D019 WIr3 [P63/mmc], (0001) surface plane, d_slab = 4.4 Å by optB88-vdW -> surface formation energy 2.79 J m-2
α-CV2, (0 0 1) surface plane, d_slab = 5.0 Å by hybrid DFT (HSE06) (remark: doubtful: it includes the strain energy of another functional's geometry) -> surface formation energy 3.44 J m-2
Ge3SeTe2 [P3m1], (11-20) surface plane, d_slab = 10.2 Å by BEEF-vdW (remark: doubtful: it includes the strain energy of another functional's geometry) -> surface formation energy 0.35 J m-2
TaVMoC2 [R3m], (11-20) surface plane, d_slab = 7.6 Å by DFT (PBEsol) -> surface formation energy 3.40 J m-2
FeCo2Ni2 [I4mm], (110) surface, 7.0 Å film by hybrid DFT (HSE06) (remark: doubtful: it includes the strain energy of another functional's geometry) -> surface formation energy 1.66 J m-2
LaNb2Al4 [I4/mmm], (1 0 0) surface plane, d_slab = 10.5 Å by SG4 (remark: doubtful: it includes the strain energy of another functional's geometry) -> surface formation energy 1.80 J m-2
Sc4Ir2Rh [R-3m], (0001) surface, 7.3 Å film by r2SCAN+D3(BJ)-ATM+SOC -> surface formation energy 1.37 J m-2
In2GaP2Sb [I-4m2], (1 0 0) surface plane, d_slab = 6.3 Å by DFT (PBEsol) -> surface formation energy 0.61 J m-2
SrPtSb [P-6m2], (11-20) surface, 11.3 Å film by hybrid DFT (HSE06) (remark: doubtful: it includes the strain energy of another functional's geometry) -> surface formation energy 0.89 J m-2
Ta2WGe3Si3 [C2], (0 0 1) surface plane, d_slab = 19.8 Å by DFT (PBEsol) -> surface formation energy 2.09 J m-2
Zr4InC2S [P-6m2], (11-20) surface plane, d_slab = 5.0 Å by DFT (PBEsol) -> surface formation energy 2.28 J m-2
CoNiCu2 [R3m], (11-20) surface, 6.2 Å film by DFT (LDA) (remark: doubtful: it includes the strain energy of another functional's geometry) -> surface formation energy 2.98 J m-2